Computed values

Within LAK on r²SCAN geometries, a Ga atom (bonded to 4 O; 2.44 Å from the defect) at interstitial H (charge +1; as a hydroxyl; nearest metals Ga at 2.4 Å, In at 2.6 Å, Ga at 2.7 Å, Zn at 2.9 Å and Ga at 3.2 Å) in amorphous indium gallium zinc oxide with an atomic ratio of In:Ga:Zn = 1:3:2 (remark: such values missed their lab check; a learned potential made the glass) is found to have a quadrupole coupling C_Q of ⁷¹Ga of -17.5 MHz.
A Ga atom (bonded to 4 O; 3.10 Å from the defect) at an O vacancy with one H 3.7 Å away (charge -1; as H on metal; the missing O was bonded to 1 In and 2 Ga; the metals nearest to the vacant site are In at 1.5 Å, In at 2.0 Å, In at 2.4 Å, In at 3.3 Å and Ga at 3.3 Å) in amorphous oxide of In and Ga in the atomic ratio 1:1 was studied in HSE06 on r²SCAN geometries (remark: such values missed their lab check; a learned potential made the glass; it may ionize in a larger cell; metals trap two of the electrons, and in HSE06 such forms are almost never as stable as charge +1), where its quadrupole coupling C_Q of ⁷¹Ga equals -9.0 MHz.
Within HSE06 on r²SCAN geometries, a Ga atom (neighbours O at 1.83, 1.91, 1.94 and 2.23 Å; H at 1.63 Å; nearest metal In at 2.84 Å; 1.63 Å from the defect) at an O vacancy holding one H (charge -1; as H on metal; the missing O was bonded to 2 In, 1 Ga and 1 Zn; nearest metals Ga at 1.9 Å, Zn at 2.1 Å, In at 2.2 Å, In at 2.4 Å and In at 3.6 Å) in amorphous indium gallium zinc oxide with an atomic ratio of In:Ga:Zn = 3:2:1 (remark: such values missed their lab check; a learned potential made the glass; it may ionize in a larger cell; metals trap two of the electrons, and in HSE06 such forms are almost never as stable as charge +1) is found to have a quadrupole coupling C_Q of ⁷¹Ga of -24.8 MHz and a field-gradient asymmetry η of 0.63.
Within LAK on r²SCAN geometries, a Ga atom (with a share of the trapped electrons; neighbours O at 1.87, 1.90 and 1.91 Å; nearest metal Ga at 2.65 Å; 1.56 Å from the defect) at an O vacancy (charge 0; the missing O was bonded to 3 Ga; nearest metals Ga at 1.5 Å, Ga at 1.6 Å, Ga at 2.2 Å, Ga at 3.1 Å and Zn at 3.5 Å) in amorphous oxide of Ga and Zn in the atomic ratio 5:1 (remark: such values missed their lab check; a learned potential made the glass) is found to have a quadrupole coupling C_Q of ⁷¹Ga of -17.8 MHz and a field-gradient asymmetry η of 0.63.
Within r2SCAN, a Ga atom (bonded to 5 O; 3.26 Å from the defect) at an O vacancy (charge 0; the missing O was bonded to 3 Ga; nearest metals Ga at 1.5 Å, Ga at 1.6 Å, Ga at 2.1 Å, Ga at 3.3 Å and Ga at 3.4 Å) in amorphous oxide of In and Ga in the atomic ratio 1:5 (remark: such values missed their lab check; a learned potential made the glass) is found to have a quadrupole coupling C_Q of ⁷¹Ga of -16.1 MHz and a field-gradient asymmetry η of 0.46.
Within r2SCAN, a Ga atom (bonded to 4 O; to 5 O without the defect; 2.40 Å from the defect) at an O vacancy (charge 0; the missing O was bonded to 1 In and 2 Ga; nearest metals In at 1.3 Å, Ga at 1.8 Å, Ga at 2.4 Å, In at 3.3 Å and Zn at 3.5 Å) in amorphous indium gallium zinc oxide with an atomic ratio of In:Ga:Zn = 2:3:1 (remark: such values missed their lab check; a learned potential made the glass) is found to have a quadrupole coupling C_Q of ⁷¹Ga of 25.0 MHz and a field-gradient asymmetry η of 0.56.
A Ga atom (bonded to 5 O; 3.46 Å from the defect) at interstitial H (charge -1; as H on metal; nearest metals Zn at 1.6 Å, Ga at 1.9 Å, Ga at 2.9 Å, Ga at 2.9 Å and Ga at 3.0 Å) in amorphous oxide of Ga and Zn in the atomic ratio 2:1 was studied in r2SCAN (remark: such values missed their lab check; a learned potential made the glass; usually not the lowest form at this charge; the sign means little, as η is near 1), where its quadrupole coupling C_Q of ⁷¹Ga equals -9.7 MHz and its field-gradient asymmetry η equals 0.95.
A Ga atom (bonded to 5 O; 3.75 Å from the defect) at an O vacancy with one H 2.5 Å away (charge -1; as H on metal; the missing O was bonded to 1 Ga and 2 Zn; the metals nearest to the vacant site are Ga at 1.6 Å, Zn at 1.7 Å, Zn at 2.2 Å, Ga at 2.9 Å and Ga at 3.3 Å) in amorphous oxide of Ga and Zn in the atomic ratio 1:1 was studied in HSE06 on r²SCAN geometries (remark: such values missed their lab check; a learned potential made the glass; metals trap two of the electrons), where its quadrupole coupling C_Q of ⁷¹Ga equals -20.7 MHz.
Within r2SCAN, a Ga atom (neighbours O at 1.86, 1.92 and 2.05 Å; H at 1.71 Å; nearest metal Ga at 2.58 Å; 1.43 Å from the defect) at an O vacancy holding one H (charge -1; as H on metal; the missing O was bonded to 2 Ga and 1 Zn; nearest metals Ga at 1.4 Å, Ga at 1.6 Å, Zn at 1.7 Å, Zn at 3.2 Å and Zn at 3.3 Å) in amorphous oxide of Ga and Zn in the atomic ratio 1:5 (remark: such values missed their lab check; a learned potential made the glass; it may ionize in a larger cell; metals trap two of the electrons, and in HSE06 such forms are almost never as stable as charge +1) is found to have a quadrupole coupling C_Q of ⁷¹Ga of 9.1 MHz and a field-gradient asymmetry η of 0.86.
A Ga atom (with a share of the trapped electrons; neighbours O at 1.87, 1.89 and 1.91 Å; nearest metal In at 2.67 Å; 1.78 Å from the defect) at an O vacancy (charge 0; the missing O was bonded to 1 In and 2 Ga; nearest metals In at 1.7 Å, Ga at 1.8 Å, Ga at 2.8 Å, Ga at 3.1 Å and In at 3.3 Å) in amorphous oxide of In and Ga in the atomic ratio 1:2 was studied in HSE06 on r²SCAN geometries (remark: such values missed their lab check; a learned potential made the glass; includes a lasting rearrangement of the glass), where its quadrupole coupling C_Q of ⁷¹Ga equals -16.9 MHz and its field-gradient asymmetry η equals 0.80.
A Ga atom (bonded to 4 O; 3.98 Å from the defect) at an O vacancy (charge 0; the missing O was bonded to 2 Ga and 1 Zn; nearest metals Ga at 1.5 Å, Ga at 1.6 Å, Zn at 2.2 Å, Zn at 3.6 Å and Zn at 3.6 Å) in amorphous indium gallium zinc oxide with an atomic ratio of In:Ga:Zn = 1:4:1 was studied in r2SCAN (remark: such values missed their lab check; a learned potential made the glass), where its quadrupole coupling C_Q of ⁷¹Ga equals -26.1 MHz and its field-gradient asymmetry η equals 0.55.
Within r2SCAN, a Ga atom (bonded to 5 O; 3.39 Å from the defect) at interstitial H (charge -1; as a hydroxyl; nearest metals Ga at 2.3 Å, Ga at 2.5 Å, Ga at 2.7 Å, Ga at 2.8 Å and Ga at 3.0 Å) in amorphous Ga2O3 (remark: such values missed their lab check; a learned potential made the glass; metals trap two of the electrons; includes a lasting rearrangement of the glass) is found to have a quadrupole coupling C_Q of ⁷¹Ga of 17.5 MHz and a field-gradient asymmetry η of 0.82.
Within HSE06 on r²SCAN geometries, a Ga atom (bonded to 4 O; to 5 O without the defect; 2.18 Å from the defect) at an O vacancy (charge 0; the missing O was bonded to 2 In and 1 Ga; nearest metals In at 1.9 Å, In at 2.1 Å, Ga at 2.2 Å, In at 3.6 Å and In at 3.6 Å) in amorphous In-Ga oxide (In:Ga = 2:1) (remark: such values missed their lab check; a learned potential made the glass; it may ionize in a larger cell) is found to have a quadrupole coupling C_Q of ⁷¹Ga of 22.1 MHz.
Within HSE06 on r²SCAN geometries, a Ga atom (bonded to 5 O at 1.86 to 2.17 Å) in amorphous oxide of In and Ga in the atomic ratio 3:1 (defect-free quenched configuration #8) (remark: such values missed their lab check; a learned potential made the glass) is found to have a quadrupole coupling C_Q of ⁷¹Ga of 18.5 MHz.
Within LAK on r²SCAN geometries, a Ga atom (bonded to 4 O; 3.50 Å from the defect) at an O vacancy (charge +2; the missing O was bonded to 1 In and 2 Zn; nearest metals Zn at 2.0 Å, In at 2.0 Å, Zn at 2.1 Å, Ga at 3.5 Å and In at 3.7 Å) in amorphous In-Ga-Zn oxide (In:Ga:Zn = 1:2:1) (remark: such values missed their lab check; a learned potential made the glass; includes a lasting rearrangement of the glass; the sign means little, as η is near 1) is found to have a quadrupole coupling C_Q of ⁷¹Ga of 18.9 MHz.
A Ga atom (with a share of the trapped electrons; neighbours O at 1.84, 1.97 and 2.02 Å; nearest metal Zn at 2.58 Å; 1.48 Å from the defect) at an O vacancy with one H 2.3 Å away (charge -1; as H on metal; the missing O was bonded to 1 In and 2 Ga; the metals nearest to the vacant site are Ga at 1.5 Å, Zn at 1.6 Å, Zn at 2.3 Å, Ga at 2.5 Å and Ga at 3.0 Å) in InGaZnO<sub>4</sub> (amorphous) was studied in LAK on r²SCAN geometries (remark: such values missed their lab check; a learned potential made the glass; metals trap two of the electrons, and in HSE06 such forms are almost never as stable as charge +1), where its quadrupole coupling C_Q of ⁷¹Ga equals -30.9 MHz and its field-gradient asymmetry η equals 0.53.